{"formula": "Cu2AlBSe4", "sg": "I-4", "case": "(100) surface, 10.8 Å film", "xc": "GGA-PBEsol", "electron affinity χ [eV]": 5.1}
{"formula": "tetragonal Ag5InSn", "sg": "P4/mmm, no. 123", "case": "Va_Sn^{0}, 28-atom cell", "xc": "GGA-PBEsol", "remark": "doubtful", "N(E) within ~0.4 eV of E_F [states/eV per atom]": 0.355}